Simulation summary

Compound & Symmetry & System & Method & Remark & RPBE transition-state energy for CO dissociation [eV] \\
\hline
trigonal Hf$_{2}$Zr$_{3}$N$_{4}$ (hafnium zirconium nitride) & P$\bar{3}$m1, trigonal & (10$\bar{1}$3)-oriented surface & RPBE & on (10−13), next to Zr, at a higher saddle than the lowest, with the bond at 1.86 Å & -2.30 \\